Computed values

We ran SG4 on the (010) surface of Rb2Au2SeTe in Amm2 (3.5 Å film) (remark: doubtful: the cells may differ in a second way, such as a distortion that only some of them made, so their differences needn't come from the stated change) and found that its calculated bandgap is 1.44 eV.